Rh in Fm-3m, cleavage through a sheet of Mn on Rh sites in the (111) plane, 4.0 Mn per nm² or 1 per 4 primitive cells of the plane, neutral cell, cut between atomic planes 2.19 Å apart
functional: DFT-r2SCAN
remark: r2SCAN probably overstates the clean faces' magnetism
max. atomic magnetic moment (rigid opening displacement δ = 0.25 Å): 3.80 μ_B
max. atomic magnetic moment (rigid opening displacement δ = 0.45 Å): 3.85 μ_B
max. atomic magnetic moment (rigid opening displacement δ = 0.65 Å): 3.88 μ_B
max. atomic magnetic moment (rigid opening displacement δ = 0.9 Å): 3.90 μ_B
max. atomic magnetic moment (rigid opening displacement δ = 1.4 Å): 3.91 μ_B
max. atomic magnetic moment (rigid opening displacement δ = 2.2 Å): 3.92 μ_B

indium phosphide in F-43m, cleavage along the (100) plane, cleavage between adjacent P and In planes spaced 1.48 Å apart
functional: DFT-r2SCAN
max. atomic magnetic moment (rigid opening displacement δ = 1.4 Å): 0.13 μ_B
max. atomic magnetic moment (rigid opening displacement δ = 1.9 Å): 0.20 μ_B
max. atomic magnetic moment (rigid opening displacement δ = 2.6 Å): 0.24 μ_B
max. atomic magnetic moment (rigid opening displacement δ = 3.6 Å): 0.16 μ_B

niobium in Im-3m, isolated 1.82 nm thick (111) slab, 19-layer slab
functional: PBEsol on rescaled r2SCAN geometries
remark: functionals differ widely on its moments
largest atomic moment, m_max: 0.00 μ_B

niobium arsenide in I4₁md, isolated 0.69 nm thick (100) slab, 4-layer slab
functional: DFT-r2SCAN
remark: magnetic here, unlike the bulk, perhaps spuriously; functionals differ widely on its moments; another spin state competes
largest atomic moment, m_max: 0.16 μ_B
minimum local magnetic moment (negative if antiparallel to the largest): 0.00 μ_B
net magnetic moment per 16-atom cell (sum of atomic moments): 0.58 μ_B